Calculated properties

[GGA-PBEsol] Rh3Cu2LiS6 (R-3) (remark: doubtful: the gap is so narrow that the bands may be inverted): hole mass (harmonic mean over directions) = 0.461 m_e
[r2SCAN meta-GGA] GaCuSiSe4 (I-4): hole mass (harmonic mean over directions) = 0.463 m_e
[DFT-LDA] Na3SeO4H (P-43m): hole mass (harmonic mean over directions) = 1.315 m_e
[TASK] InAlBaO4 (P63) (remark: doubtful): hole mass (harmonic mean over directions) = 2.934 m_e
[DFT-LDA] In2Ba2O5 (P4/mmm) (remark: doubtful: the gap is so narrow that the bands may be inverted): hole mass (harmonic mean over directions) = 0.725 m_e
[TASK] Al4AsSb3 (Pmm2) (remark: doubtful): hole mass (harmonic mean over directions) = 0.256 m_e
[DFT-LDA] SnCs2Cl2I2 (I4/mmm): hole mass (harmonic mean over directions) = 0.185 m_e, shear modulus (Hill average) = 6.49 GPa, Young's modulus (Hill average) = 17.57 GPa, elastic constant C11 = 48.24 GPa, elastic constant C12 = 10.81 GPa
[DFT-LDA] Al2MgTe4 (P-42m) (remark: doubtful): hole mass (harmonic mean over directions) = 0.662 m_e